{"compound": "W/o-HfO2/W stack in short circuit ((001)-oriented Pca2_1 film, (110)-oriented metal)", "system": "8 cation planes thick, bcc W strained to fit the film, abrupt single-domain model, polarization counted from cubic fluorite, polarized from bottom to top, with one O moved from the film's outermost layer into the electrode at the top interface, one per 79 Å², neutral cell, planes counted from the interface that the polarization points away from", "method": "r²SCAN+rVV10", "remark": "not checked against measurements", "defect-induced band shift in cation layer 1 with respect to the Fermi level [eV]": -0.03, "defect-induced band shift in cation layer 2 with respect to the Fermi level [eV]": -0.06, "defect-induced band shift in cation layer 3 with respect to the Fermi level [eV]": -0.08, "defect-induced band shift in cation layer 4 with respect to the Fermi level [eV]": -0.10, "defect-induced band shift in cation layer 5 with respect to the Fermi level [eV]": -0.11, "defect-induced band shift in cation layer 6 with respect to the Fermi level [eV]": -0.12}